Calculated properties

Crystal	Space group	System	Theory	Remark	Result	experimental value
RuZrSr<sub>2</sub>O<sub>6</sub>	Fm-3m, no. 225	-	DFT-PBEsol	-	formation energy -2.63 eV per atom	-
ordered Cs<sub>2</sub>Na<sub>0.5</sub>Li<sub>0.5</sub>BP<sub>2</sub>	Cm, no. 8	-	DFT (r2SCAN)	-	mean distance from the Cs site to its first shell of neighbours 3.720 Å	-
η-Sn<sub>4</sub>Au	Ccce, no. 68	shear strain of +1.8% between the [001] and [100] directions	DFT (r2SCAN)	-	density of states within about 0.2 eV of the Fermi level 0.407 states/eV per atom; energy relative to the unstrained cell 0.812 meV/atom; shear stress 0.553 GPa	-
C<sub>16</sub>H<sub>11</sub>BrO	P2<sub>1</sub>/c, no. 14	at 3 GPa	r²SCAN+D3(BJ)-ATM	doubtful	electron effective mass 4.21 electron masses	-
AlCuFe<sub>2</sub>C	P4/mmm, no. 123	-	PET-OMat-S (machine-learned potential)	-	bulk modulus 190 GPa	-
MgCdHg2S4	Pmm2	-	PET-OMAD-S (machine-learned potential)	-	volume 24.4 Å³ per atom	-
Tl<sub>3</sub>RbCs<sub>2</sub>I<sub>6</sub>	C2/m, no. 12	(001) in-plane biaxial strain of -3.6%	PBE0	-	calculated band gap 4.61 eV	-
columbite-type stannic oxide	-	ε<sub>biax</sub> = -4.5% in the (100) plane, all other strains zero	SOGGA	-	onset of strong absorption (10 per μm) 4.045 eV; reflectance at 589 nm 14.06 %; refractive index at 589 nm 2.200; extinction coefficient at 589 nm 0.006; refractive index at 193 nm 2.401; extinction coefficient at 193 nm 0.622	unstrained SnO2 (P42/mnm): refractive index = 2 (at 589 nm)
VB<sub>2</sub>F<sub>8</sub>	C2/m, no. 12	-	OFR2	-	magnetic moment 0.27 μB per atom	-
Mo<sub>2</sub>VTi<sub>2</sub>	R-3m, no. 166	at 6 GPa	MS2	-	density of states within about 0.2 eV of the Fermi level 1.246 states/eV per atom	-
NiMn<sub>3</sub>Fe<sub>12</sub>	Pm-3m, no. 221	-	PBEsol+DMFT	-	largest lasting moment of a d shell in the paramagnet 3.023 μB; largest instantaneous moment of a d shell 3.345 μB	-
Ir<sub>4</sub>MnMo<sub>3</sub>	Cmmm, no. 65	lattice parameters set to V<sub>3</sub>MnIr<sub>4</sub> values	DFT (r2SCAN)	-	mean distance to the nearest neighbour 2.629 Å; mean distance from the Mo site to its 12 nearest neighbours 2.696 Å	-
Fe2MnPd	Fm-3m	-	hybrid DFT (HSE06)	doubtful: the cells may be in different spin or electronic states, so their differences needn't come from the stated change	volume 14.6 Å³ per atom	-
Pd<sub>12</sub>Mo	Im-3, no. 204	-	r²SCAN-L	-	density of states within about 0.4 eV of the Fermi level 1.231 states/eV per atom	-
BC2V6	R-3	+1% biaxial strain in the (0001) plane	DFT-PBEsol	-	volume 11.0 Å³ per atom	-
Pb<sub>2</sub>SiGe<sub>2</sub>	Cm, no. 8	[100] axis strained uniaxially by +1%	DFT-PBEsol	-	energy relative to the unstrained cell 0.585 meV/atom; uniaxial stress, positive in tension 0.692 GPa	-
Pr2Fe2O3Se2	I4/mmm	-3% biaxial strain in the (001) plane	DFT-PBEsol	-	magnetic moment 1.09 μB per atom	-
antifluorite dirubidium oxide	-	at 2 GPa	DFT (LDA)	-	calculated band gap 1.44 eV	-
tetraphosphorus triselenide (P<sub>4</sub>Se<sub>3</sub>)	R-3m, no. 166	-	r²SCAN+D3(BJ)	-	calculated band gap 0.00 eV	-
K2GaH5	P4/mmm	-	DFT (LDA)	-	shear modulus (Hill average) 18.10 GPa; Young's modulus (Hill average) 43.84 GPa; elastic constant C11 49.63 GPa; elastic constant C12 1.39 GPa; elastic constant C13 15.17 GPa	-
Sn3Si3N8	C2	-	hybrid DFT (HSE06)	doubtful: two programs disagree under PBEsol	formation energy -0.36 eV per atom	-
ordered Cd<sub>0.2</sub>Mg<sub>0.2</sub>Zn<sub>0.6</sub>O	P1, no. 1	[010] axis strained uniaxially by -2.4%	DFT-PBEsol	-	calculated smallest direct gap 0.705 eV	-
ordered Ta<sub>0.75</sub>Nb<sub>0.25</sub>Al<sub>3</sub>	Im-3m, no. 229	-	SevenNet-0 (machine-learned potential)	-	shear modulus (Hill average) 17.14 GPa; Young's modulus (Hill average) 49.19 GPa; elastic constant C11 144.8 GPa; elastic constant C12 115.8 GPa; elastic constant C44 19.16 GPa; Poisson's ratio (Hill average) 0.435	-
ordered KIn<sub>0.5</sub>Ga<sub>0.5</sub>Te<sub>2</sub>	C2, no. 5	-	DFT (r2SCAN)	-	formation energy -0.83 eV per atom	-
Pd5SnPb	P4/mmm	+1% uniaxial strain along [001]	DFT-PBEsol	-	density of states within about 0.2 eV of the Fermi level 0.248 states/eV per atom; energy relative to the unstrained cell 0.481 meV/atom; uniaxial stress, positive in tension 0.956 GPa	-
FeLu<sub>2</sub>LiO<sub>6</sub>	R-3, no. 148	↑↑↓ spin order	r²SCANh	-	calculated band gap 2.21 eV	-
CoFe<sub>3</sub>VZr	R3m, no. 160	-	DFT-PBEsol	doubtful	density of states within about 0.4 eV of the Fermi level 1.277 states/eV per atom; largest spin moment on one atom 1.333 μB	-
cesium tetrafluoroantimonate (CsSbF<sub>4</sub>)	C2, no. 5	-	DFT (r2SCAN)	-	bulk modulus 18 GPa	-
ordered In<sub>0.6</sub>Al<sub>0.4</sub>P<sub>0.8</sub>Sb<sub>0.2</sub>	R3m, no. 160	-	SevenNet-l3i5 (machine-learned potential)	-	elastic constant C44 31.24 GPa; Poisson's ratio (Hill average) 0.269; Vickers hardness (empirical estimate) 5.158 GPa; longitudinal speed of sound in a polycrystal 5.122 km/s; transverse speed of sound in a polycrystal 2.880 km/s; elastic Debye temperature 322.2 K	-
ordered PuAs<sub>0.75</sub>P<sub>0.25</sub>	Pm-3m, no. 221	(001) in-plane biaxial strain of +1%	hybrid DFT (HSE06)	-	calculated band gap 0.00 eV	-
CsRb3P2F10	Pmm2	-	DD-PBE0	-	calculated smallest direct gap 8.570 eV	-
ordered TiAuAl<sub>0.5</sub>In<sub>0.5</sub>	P-4m2, no. 115	-	DFT (r2SCAN)	-	hole mass (harmonic mean over directions) 1.334 m_e; shear modulus (Hill average) 54.47 GPa; Young's modulus (Hill average) 142.6 GPa; elastic constant C11 206.0 GPa; elastic constant C12 69.18 GPa	-